Computed values

Crystal	Space group	Case	Functional	Average nearest-neighbor distance [angstrom]	Shortest center-to-vertex distance in the Li coordination polyhedron [angstrom]	Longest Li–neighbour distance in the first coordination sphere [angstrom]
LiOsO3	#167	+3% biaxial strain in the (0001) plane, other dimensions held	r2SCAN	1.972	2.009	2.009